DFT results

formula & system & theory & remark & F 1s binding energy (referenced to the vacuum level of the adsorbate-free surface, calibrated to one measured line) [eV] \\
\hline
pristine anatase TiO$_{2}$(101) & F atom (bonded to Ti of the surface; F-surface Ti 1.75 Å) of reacted XeF2 (split into Xe (with no bond to the surface) and 2 × F (on Ti)), coverage 0.86 per nm² & PBEsol ΔSCF on r²SCAN+rVV10 geometries & its lab check passed, but had no case like this; other products may be lower & 689.71 \\